Within MACE-MPA-0 (machine-learned potential), IrV8 (I4/mmm) is found to have an incompressibility of 212 GPa.

Within MVS, Al2SrS2Se2 (Cccm) is found to have a hole effective mass (harmonic mean over directions) of 0.809 m_e.

SnHf2S2Se4 (C2) was studied in HSE06+D3(BJ), where its V/N equals 23.6 Å3/atom.

GaRu2Hf3 (P4/mmm) was studied in OFR2, where its V/N equals 17.0 Å3/atom.

Al4AgZnAu4Sr2 (C2/m) was studied in PBEsol, where its formation energy per atom equals -0.53 eV/atom.

Within PBEsol, Ag3WNbTa (Pm) is found to have a V/N of 16.5 Å3/atom.

Within r2SCAN, SnZrTiC (P63mc) (on the lattice of ScZrSnC) is found to have a phonon-induced electrical resistivity parallel to the basal plane at 300 K of 18.73 micro-ohm cm, a c-axis resistivity due to electron-phonon scattering at 300 K of 66.67 micro-ohm cm, an electron-phonon coupling constant λ of 0.431 and a 300 K electron mean free path of 5.858 nm.

GaCoMn2 (F-43m) (+0.8% biaxial strain in the (111) plane) was studied in r2SCAN, where its average DOS within approximately ±0.2 eV of the Fermi level equals 0.287 states/eV per atom, its average Fermi velocity equals 6.010 10⁵ m/s, its electron spin polarization in an energy window around E_F equals 49.40 %, its maximum local spin moment equals 3.682 μ_B, its E_strain equals 1.701 meV atom⁻¹ and its mean in-plane stress (negative in compression) equals 2.639 GPa.

ordered Ge0.25Si0.75 (P2/m) was studied in r2SCAN, where its G_H equals 66.33 GPa, its modulus of elasticity (Hill average) equals 160.2 GPa, its polycrystalline Poisson's ratio ν (Hill average) equals 0.207, its empirically predicted hardness H_V equals 10.02 GPa and its v_L (polycrystal) equals 7.556 km s⁻¹.

Within r2SCAN, V5Mo2 (I4/mmm) (at 2.5 GPa) is found to have a lowest optical phonon frequency at Γ (imaginary shown as negative) of 26.40 cm-1.

AuAg3Ta6 (Amm2) was studied in PET-OMat-S (machine-learned potential), where its transverse wave speed c_T in a polycrystalline solid equals 2.000 km s⁻¹ and its elastic Debye temperature θ_D equals 255.6 K.

Within SOGGA11, L10 NiMn (remark: without LO-TO splitting) is found to have a highest-frequency Γ mode without LO–TO splitting of 234 cm-1.

Within PET-OMat-S+D3(BJ) (machine-learned potential), CuAl3P2Se2 (P-4m2) is found to have a lowest optical phonon frequency at Γ (imaginary shown as negative) of 61.56 cm-1.

MgCuPd2 (P4/mmm) (on the lattice of MgPtPd2) was studied in r2SCAN, where its lowest optical phonon frequency at Γ (imaginary shown as negative) equals 110.9 cm-1.

Ta2NbSi (Ama2) (-0.5% biaxial strain in the (010) plane) was studied in r2SCAN, where its length of lattice vector a equals 5.118 Å, its lattice parameter b equals 7.215 Å, its cell length c equals 7.144 Å, its ρ equals 12.16 g cm⁻³, its average distance from each atom to its closest neighbor equals 2.604 Å and its shortest center-to-vertex distance in the Nb coordination polyhedron equals 2.512 Å.

Within LDA+U, bismuth vanadium tetraoxide (BiVO4) (C2/m) is found to have a hole effective mass (harmonic mean over directions) of 1.698 m_e.

ordered Ga0.8In0.2N (Immm) was studied in vdW-DF2, where its V/N equals 11.3 Å3/atom.

HSF (P212121) was studied in PET-OMat-S+D3(BJ) (machine-learned potential), where its lowest optical phonon frequency at Γ (imaginary shown as negative) equals 56.34 cm-1.

Within LC-ωPBE, Ag3ZrF7 (Cm) is found to have a calculated lowest direct bandgap of 9.754 eV.

Within optB88-vdW, Sc2S2Te (P-3m1) is found to have a formation energy per atom of -1.84 eV/atom.

Al3P2As (Pmn21) was studied in GFN1-xTB (tight binding), where its incompressibility equals 69 GPa.

Cu3RhHf2 (P4mm) was studied in r2SCAN, where its lowest optical phonon frequency at Γ (imaginary shown as negative) equals 75.29 cm-1.

FeB2O4 (C2/c) was studied in HSE06 (remark: not the ground state), where its mean Fe-site bond distance (CN = 6) equals 2.172 Å.

Within r2SCAN, ScCu3Al2O6 (P-3m1) is found to have a ρ of 4.928 g cm⁻³, an average distance from each atom to its closest neighbor of 1.879 Å, a length of lattice vector a of 2.965 Å, a cell length c of 17.06 Å and a mean Al-site bond distance (CN = 6) of 1.949 Å.

LaPdHgGa2 (I-4m2) was studied in PBEsol, where its lowest optical phonon frequency at Γ (imaginary shown as negative) equals 38.28 cm-1.

InMn2Hf3 (Cmmm) was studied in optPBE-vdW, where its average DOS within approximately ±0.2 eV of the Fermi level equals 0.772 states/eV per atom, its G_H equals 55.64 GPa, its modulus of elasticity (Hill average) equals 147.2 GPa, its polycrystalline Poisson's ratio ν (Hill average) equals 0.323, its v_L (polycrystal) equals 4.245 km s⁻¹ and its transverse wave speed c_T in a polycrystalline solid equals 2.172 km s⁻¹.

CaRhAl4Si2 (P4/mmm) was studied in MS2, where its average DOS within approximately ±0.2 eV of the Fermi level equals 0.174 states/eV per atom.

B2AsN (P-4m2) (+1% biaxial strain in the (001) plane) was studied in r2SCAN (remark: without LO-TO splitting), where its highest-frequency Γ mode without LO–TO splitting equals 855 cm-1.

Within PET-MAD-S 1.6 (machine-learned potential), ordered Ge0.7Sn0.3 (Imm2) is found to have a formation energy per atom of 0.04 eV/atom.

Within r2SCAN, MgCd2Hg2S5 (Imm2) is found to have a length of lattice vector a of 4.147 Å, a lattice parameter b of 4.149 Å, a cell length c of 29.13 Å, a ρ of 5.370 g cm⁻³ and an average distance from each atom to its closest neighbor of 2.523 Å.

Within HSE06, ordered In0.4Ga0.6P0.8Sb0.2 (R3m) (+1.6% biaxial strain in the (0001) plane) is found to have a V/N of 24.7 Å3/atom.

Within N12-SX, Zn3SSe2 (Cc) is found to have a calculated band gap of 2.80 eV.